| formula | space group | functional | result |
|---|---|---|---|
| WGa4 | Im-3m | DFT (r2SCAN) | nearest neighbours (W–Ga) 2.53 Å |
| Cr2W3V | P4/mmm, no. 123 | DFT (r2SCAN) | nearest neighbours (W–Cr) 2.61 Å; nearest neighbours (V–W) 2.65 Å |
| AlPt2CaSi | I-4m2, no. 119 | DFT (r2SCAN) | nearest neighbours (Pt–Al) 2.45 Å; nearest neighbours (Pt–Si) 2.45 Å; nearest neighbours (Ca–Pt) 3.21 Å |
| WRaO4 | I4_1/a, no. 88 | DFT (r2SCAN) | nearest neighbours (W–O) 1.78 Å; nearest neighbours (Ra–O) 2.83 Å |
| Ni3Ge2 | Pnma, no. 62 | DFT (r2SCAN) | nearest neighbours (Ni–Ge) 2.33 Å |
| TiUK2O6 | Fm-3m, no. 225 | DFT (r2SCAN) | nearest neighbours (Ti–O) 1.98 Å; nearest neighbours (U–O) 2.09 Å; nearest neighbours (K–O) 2.88 Å |
| AuPd2RhBa6 | R3, no. 146 | DFT (r2SCAN) | nearest neighbours (Ba–Rh) 3.06 Å; nearest neighbours (Ba–Pd) 3.18 Å; nearest neighbours (Ba–Au) 3.32 Å |
| AgCuNi2N | P4/mmm, no. 123 | DFT (r2SCAN) | nearest neighbours (Ni–N) 1.88 Å; nearest neighbours (Cu–N) 1.97 Å; nearest neighbours (Cu–Ag) 2.66 Å |
| PrH2Br | R-3m, no. 166 | r2SCAN+rVV10 | nearest neighbours (Pr–H) 2.30 Å; nearest neighbours (Pr–Br) 3.03 Å |
| Zr2Cu | C2/m | DFT (r2SCAN) | nearest neighbours (Cu–Cu) 2.50 Å; nearest neighbours (Zr–Cu) 2.69 Å |
| CoFr4O3 | P-1, no. 2 | r2SCAN+U+rVV10 | nearest neighbours (Co–O) 1.82 Å; nearest neighbours (Fr–O) 2.90 Å |
| CaNiAs2 | I4/mmm | DFT (r2SCAN) | nearest neighbours (Ni–As) 2.33 Å; nearest neighbours (As–As) 2.80 Å; nearest neighbours (Ca–As) 3.04 Å |